First-principles data

Task: estimate the r²SCAN+rVV10 result for Na2Pb3PuSe6 (#12).
Answer: electrons per atom (filled shells, Se 4p) 4.6 and band centre from the valence band top (filled shells, Se 4p) -1.98 eV

Task: estimate the r²SCAN+rVV10 result for YbSiO2(OH)2 (P21/c).
Answer: electrons per atom (filled shells, Yb 5d) 0.7, band centre from the valence band top (filled shells, Yb 5d) -7.66 eV, electrons per atom (filled shells, Yb 4f) 13.9, band centre from the valence band top (filled shells, Yb 4f) -0.10 eV, electrons per atom (filled shells, H 1s) 0.1 and band centre from the valence band top (filled shells, H 1s) -9.14 eV

Q: What does r2SCAN meta-GGA give for NaYbP2O7 (#14)?
A: The electrons per atom (filled shells, O 2p) is 5.0 and the band centre from the valence band top (filled shells, O 2p) is -2.85 eV.

Task: estimate the r²SCAN+U result for Sr2YCu2NiO7 (#46).
Answer: electrons per atom (filled shells, Y 4d) 1.2, band centre from the valence band top (filled shells, Y 4d) -3.39 eV, electrons per atom (filled shells, Cu 3d) 9.2, band centre from the valence band top (filled shells, Cu 3d) -3.79 eV, electrons per atom (filled shells, Ni 3d) 7.9 and band centre from the valence band top (filled shells, Ni 3d) -4.18 eV

Task: estimate the r2SCAN meta-GGA result for Ag3Sc3AlSe8 (#166).
Answer: electrons per atom (filled shells, Ag 4d) 9.8, band centre from the Fermi level (filled shells, Ag 4d) -3.22 eV, electrons per atom (filled shells, Sc 3d) 1.6, electrons per atom (filled shells, Al 3p) 1.8, electrons per atom (filled shells, Se 4p) 4.8 and band centre from the Fermi level (filled shells, Se 4p) -2.41 eV

Task: estimate the r2SCAN meta-GGA result for Y2Ir3CuAl4 (#115).
Answer: electrons per atom (filled shells, Y 4d) 1.9, band centre from the Fermi level (filled shells, Y 4d) -2.86 eV, electrons per atom (filled shells, Ir 5d) 8.3, band centre from the Fermi level (filled shells, Ir 5d) -2.95 eV, electrons per atom (filled shells, Cu 3d) 9.7 and band centre from the Fermi level (filled shells, Cu 3d) -3.61 eV

Q: What does r2SCAN meta-GGA give for RbLaF4 (P4/mmm)?
A: The electrons per atom (filled shells, F 2p) is 5.6 and the band centre from the valence band top (filled shells, F 2p) is -1.01 eV.

Q: What does r2SCAN meta-GGA give for LaAu2Al2 (#129)?
A: The electrons per atom (filled shells, Al 3p) is 2.3 and the band centre from the Fermi level (filled shells, Al 3p) is -2.97 eV.

Task: estimate the r2SCAN meta-GGA result for ScRuPdAl (#47).
Answer: electrons per atom (filled shells, Sc 3d) 1.8, band centre from the Fermi level (filled shells, Sc 3d) -2.88 eV, electrons per atom (filled shells, Ru 4d) 7.6, band centre from the Fermi level (filled shells, Ru 4d) -2.27 eV, electrons per atom (filled shells, Pd 4d) 9.3 and band centre from the Fermi level (filled shells, Pd 4d) -4.19 eV

Task: estimate the r2SCAN meta-GGA result for CaZr4Ru5 (#123).
Answer: electrons per atom (filled shells, Zr 4d) 2.9, band centre from the Fermi level (filled shells, Zr 4d) -2.59 eV, electrons per atom (filled shells, Ru 4d) 7.5 and band centre from the Fermi level (filled shells, Ru 4d) -2.17 eV

Q: What does r2SCAN meta-GGA give for Zr6MnGe2 (#189)?
A: The electrons per atom (filled shells, Ge 4p) is 3.2 and the band centre from the Fermi level (filled shells, Ge 4p) is -2.56 eV.

Q: What does r2SCAN meta-GGA give for Pd3Au3Ga2 (#189)?
A: The electrons per atom (filled shells, Pd 4d) is 9.3, the band centre from the Fermi level (filled shells, Pd 4d) is -3.13 eV, the electrons per atom (filled shells, Au 5d) is 9.7, the band centre from the Fermi level (filled shells, Au 5d) is -4.31 eV, the electrons per atom (filled shells, Ga 4s) is 1.2 and the band centre from the Fermi level (filled shells, Ga 4s) is -7.29 eV.

Task: estimate the r2SCAN meta-GGA result for CrMnIrSi (#216).
Answer: electrons per atom (filled shells, Si 3p) 3.0 and band centre from the Fermi level (filled shells, Si 3p) -5.47 eV

Task: estimate the r²SCAN+rVV10 result for Rb2CaCd2Te4 (C2/m).
Answer: electrons per atom (filled shells, Te 5p) 5.2 and band centre from the valence band top (filled shells, Te 5p) -1.69 eV

Task: estimate the r2SCAN meta-GGA result for La2PdAgAs2O2 (#115).
Answer: electrons per atom (filled shells, La 5d) 1.4, band centre from the Fermi level (filled shells, La 5d) -3.94 eV, electrons per atom (filled shells, La 4f) 0.2, band centre from the Fermi level (filled shells, La 4f) -3.00 eV, electrons per atom (filled shells, Pd 4d) 9.2 and band centre from the Fermi level (filled shells, Pd 4d) -3.34 eV

Q: What does r2SCAN meta-GGA give for Sc2TiSe4 (#12)?
A: The electrons per atom (filled shells, Sc 3d) is 1.7, the electrons per atom (filled shells, Ti 3d) is 2.8, the band centre from the valence band top (filled shells, Ti 3d) is -1.93 eV, the electrons per atom (filled shells, Se 4p) is 4.7 and the band centre from the valence band top (filled shells, Se 4p) is -3.66 eV.

Task: estimate the r2SCAN meta-GGA result for Fe5Al (#65).
Answer: electrons per atom (filled shells, Fe 3d) 6.8, band centre from the Fermi level (filled shells, Fe 3d) -2.52 eV, electrons per atom (filled shells, Al 3p) 2.7 and band centre from the Fermi level (filled shells, Al 3p) -3.88 eV

Task: estimate the r2SCAN meta-GGA result for Ce5Th3N8 (#166).
Answer: electrons per atom (filled shells, Ce 5d) 1.7, band centre from the Fermi level (filled shells, Ce 5d) -2.73 eV, electrons per atom (filled shells, Ce 4f) 1.1, band centre from the Fermi level (filled shells, Ce 4f) -0.77 eV, electrons per atom (filled shells, Th 6d) 1.8 and band centre from the Fermi level (filled shells, Th 6d) -3.05 eV

Q: What does r²SCAN+U give for CoFeV4O12 (#1)?
A: The electrons per atom (filled shells, Co 3d) is 7.1, the band centre from the valence band top (filled shells, Co 3d) is -3.60 eV, the electrons per atom (filled shells, Fe 3d) is 6.1, the band centre from the valence band top (filled shells, Fe 3d) is -3.57 eV, the electrons per atom (filled shells, V 3d) is 2.9 and the band centre from the valence band top (filled shells, V 3d) is -5.07 eV.

Task: estimate the r2SCAN meta-GGA result for Sc4Cr2In3C3 (C2/c).
Answer: electrons per atom (filled shells, Sc 3d) 1.8, electrons per atom (filled shells, Cr 3d) 4.9, band centre from the Fermi level (filled shells, Cr 3d) -2.01 eV, electrons per atom (filled shells, In 5s) 1.2, band centre from the Fermi level (filled shells, In 5s) -5.28 eV and electrons per atom (filled shells, In 5p) 2.2

Q: What does r²SCAN+U give for BiCuRuO5 (#15)?
A: The electrons per atom (filled shells, Ru 4d) is 5.6, the band centre from the valence band top (filled shells, Ru 4d) is -4.21 eV, the electrons per atom (filled shells, O 2p) is 4.9 and the band centre from the valence band top (filled shells, O 2p) is -3.93 eV.

Q: What does r2SCAN meta-GGA give for Li3In(PO4)2 (C2/m)?
A: The electrons per atom (filled shells, O 2p) is 5.1 and the band centre from the valence band top (filled shells, O 2p) is -2.84 eV.

Q: What does r2SCAN meta-GGA give for Sc2Co3Ge5 (#15)?
A: The electrons per atom (filled shells, Sc 3d) is 1.9, the band centre from the Fermi level (filled shells, Sc 3d) is -2.37 eV, the electrons per atom (filled shells, Co 3d) is 8.0, the band centre from the Fermi level (filled shells, Co 3d) is -2.04 eV, the electrons per atom (filled shells, Ge 4s) is 1.4 and the band centre from the Fermi level (filled shells, Ge 4s) is -9.29 eV.

Q: What does r²SCAN+rVV10 give for C12H12CuN2O2S (#2)?
A: The electrons per atom (filled shells, N 2p) is 3.7, the band centre from the valence band top (filled shells, N 2p) is -4.61 eV, the electrons per atom (filled shells, H 1s) is 0.7, the band centre from the valence band top (filled shells, H 1s) is -6.10 eV, the electrons per atom (filled shells, Cu 3d) is 9.3 and the band centre from the valence band top (filled shells, Cu 3d) is -2.04 eV.

Q: What does r²SCAN+rVV10 give for CsRbNiH6 (#156)?
A: The electrons per atom (filled shells, H 1s) is 1.3 and the band centre from the valence band top (filled shells, H 1s) is -1.27 eV.

Task: estimate the r2SCAN meta-GGA result for PrSbO4 (#14).
Answer: electrons per atom (filled shells, Pr 5d) 1.1, band centre from the valence band top (filled shells, Pr 5d) -2.16 eV, electrons per atom (filled shells, Sb 5s) 0.7, band centre from the valence band top (filled shells, Sb 5s) -7.74 eV, electrons per atom (filled shells, Sb 5p) 1.1 and band centre from the valence band top (filled shells, Sb 5p) -4.28 eV

Q: What does r2SCAN meta-GGA give for Sc3Zr3RhTe2 (P-62m)?
A: The electrons per atom (filled shells, Sc 3d) is 1.9, the band centre from the Fermi level (filled shells, Sc 3d) is -1.75 eV, the electrons per atom (filled shells, Zr 4d) is 3.3, the band centre from the Fermi level (filled shells, Zr 4d) is -1.87 eV, the electrons per atom (filled shells, Rh 4d) is 8.4 and the band centre from the Fermi level (filled shells, Rh 4d) is -3.02 eV.

Q: What does r2SCAN meta-GGA give for MnRuPtAl (#216)?
A: The electrons per atom (filled shells, Al 3p) is 2.3 and the band centre from the Fermi level (filled shells, Al 3p) is -4.18 eV.

Task: estimate the r²SCAN+U result for Rb3U3Ge2O13 (P-62c).
Answer: electrons per atom (filled shells, Ge 4s) 0.5, band centre from the valence band top (filled shells, Ge 4s) -8.20 eV, electrons per atom (filled shells, Ge 4p) 1.0, band centre from the valence band top (filled shells, Ge 4p) -5.09 eV, electrons per atom (filled shells, O 2p) 4.8 and band centre from the valence band top (filled shells, O 2p) -2.95 eV

Q: What does r2SCAN meta-GGA give for Ca2PtAg (#225)?
A: The electrons per atom (filled shells, Pt 5d) is 9.5, the band centre from the Fermi level (filled shells, Pt 5d) is -2.87 eV, the electrons per atom (filled shells, Ag 4d) is 9.9 and the band centre from the Fermi level (filled shells, Ag 4d) is -5.34 eV.

Q: What does r2SCAN meta-GGA give for PdPtCuZn (#216)?
A: The electrons per atom (filled shells, Pd 4d) is 9.5, the band centre from the Fermi level (filled shells, Pd 4d) is -3.03 eV, the electrons per atom (filled shells, Pt 5d) is 9.3, the band centre from the Fermi level (filled shells, Pt 5d) is -3.16 eV, the electrons per atom (filled shells, Cu 3d) is 9.8 and the band centre from the Fermi level (filled shells, Cu 3d) is -2.37 eV.

Task: estimate the r2SCAN meta-GGA result for MgRh2PtB (#123).
Answer: electrons per atom (filled shells, Rh 4d) 8.4, band centre from the Fermi level (filled shells, Rh 4d) -2.37 eV, electrons per atom (filled shells, Pt 5d) 8.9, band centre from the Fermi level (filled shells, Pt 5d) -3.71 eV, electrons per atom (filled shells, B 2p) 2.5 and band centre from the Fermi level (filled shells, B 2p) -4.87 eV